yttrium tantalum niobium oxide Y2TaNbO8 in C2, H(i)^{0}, relative to the pure elements, supercell of 24 atoms
functional: AM05
remark: doubtful: it includes the strain energy of another functional's geometry
formation energy: 1.67 eV

Ta3V3B4 in P2/m
functional: PET-OMAD-S (machine-learned potential)
bulk modulus: 243 GPa

Si4GeC3 in P-43m, Sn(Si), 1 of 16 replaced
functional: PBEsol+D3(BJ)
remark: doubtful
density of states within about 0.4 eV of the Fermi level: 0.113 states/eV per atom

gallium niobium selenide GaNb4Se8 in F-43m, (001) surface, thickness t = 15.5 Å
functional: PET-OMat-S (machine-learned potential)
surface energy: 0.26 J/m²